Calculated properties

Compound & Space group & System & Method & Remark & Result \\
\hline
YScSb$_2$ & P-3m1, trigonal & neutral V$_\text{Y}$ defect, 36-atom cell, μ$_i$ = μ$_i$(pure element) & r²SCAN & - & formation energy 4.70 eV \\
BaAu$_2$Sn & P6$_3$/mmc, hexagonal & - & vdW-DF-cx & - & density of states within about 0.4 eV of the Fermi level 0.505 states/eV per atom \\
MgYScAl & F-43m, cubic & neutral Al$_\text{Y}$ defect, 32-atom cell, μ$_i$ = μ$_i$(pure element) & MACE-MPA-0 (machine-learned potential) & - & formation energy 0.93 eV \\
MoAl & P4/nmm & (100) surface, 4.8 Å film & PET-OMAD-S (machine-learned potential) & - & surface energy 2.72 J/m2 \\
SnZnSe$_2$ & Pmmn, orthorhombic & neutral Sn$_\text{Zn}$ defect, 32-atom cell, μ$_i$ = μ$_i$(pure element) & HSE06 & doubtful: it includes the strain energy of another functional's geometry & formation energy 1.65 eV \\
AuBiSbF$_{12}$ & P1, triclinic & - & LDA & doubtful: it includes the strain energy of another functional's geometry & formation energy -1.84 eV/atom \\
Ba$_2$Pt$_2$Al$_3$ & C2/m, monoclinic & - & r²SCAN & - & elastic Debye temperature 237.4 K \\
FrVTe$_2$(001) slab & C2/c, monoclinic & thickness t = 8.5 Å & r²SCAN & - & largest spin moment on one atom 2.233 μB \\